First-principles data

rutile SnO2 (P42/mnm), Sc on Sn's site, charge +1, spin 1, about C2v symmetry, nucleus: Sn with 6 O at 2.00 to 2.18 Å, 2.18 Å from the atom with the most spin, mean of 2 alike / r2SCAN on HSE06 geometries (remark: the isotropic part lacks core polarization) / a_iso(¹¹⁹Sn) 68.8 MHz / anisotropic ¹¹⁹Sn hyperfine coupling constant b (A∥ = a + 2b) 2.31 MHz